First-principles data

1. Na4MoO5 (P-1): r²SCAN self-trapping energy of the electron polaron 0.88 eV, electron polaron level below the CBM 1.94 eV, depth of the self-trapped electron level on Mo 1.94 eV
2. monoclinic Sr2BiGaO6 (No. 14): r²SCAN (remark: no self-trapped carrier was found) self-trapping energy of the electron polaron 0.00 eV
3. monoclinic Na2MoO4 (sodium molybdate) (No. 15): r²SCAN self-trapping energy of the electron polaron 0.89 eV, electron polaron level below the CBM 2.05 eV, depth of the self-trapped electron level on Mo 2.05 eV
4. orthorhombic CsTaO3 (cesium tantalate) (No. 57): r²SCAN self-trapping energy of the electron polaron 0.73 eV, electron polaron level below the CBM 2.15 eV, depth of the self-trapped electron level on Ta 2.15 eV
5. orthorhombic KVO3 (potassium metavanadate) (No. 57): r²SCAN self-trapping energy of the electron polaron 0.69 eV, electron polaron level below the CBM 1.67 eV, depth of the self-trapped electron level on V 1.67 eV
6. Sr2YTaO6 (P21/c): r²SCAN self-trapping energy of the electron polaron 0.22 eV, electron polaron level below the CBM 1.04 eV, depth of the self-trapped electron level on Ta 1.04 eV
7. rhombohedral Ba2BiInO6 (No. 148): r²SCAN (remark: no self-trapped carrier was found) self-trapping energy of the electron polaron 0.00 eV
8. trigonal SrTa2O6 (strontium metatantalate) (No. 162): r²SCAN self-trapping energy of the electron polaron 0.94 eV, electron polaron level below the CBM 2.43 eV, depth of the self-trapped electron level on Ta 2.43 eV